DFT results

Crystal & Case & Method & Calculated band-gap energy [eV] \\
\hline
wurtz-stannite MgCu2SiSe4 & +6.75% shear strain between [010] and [100] & B3LYP & 2.40 \\